non-polar orthorhombic (Pbcn) HfO2 with N on 3.12% of the anion sites and F on 3.12% of the anion sites, no applied stress or strain, modeled with a Hf32O60N2F2 cell by r2SCAN+rVV10 → effective coordination number of F 2.9, mean bond length of F 2.255 Å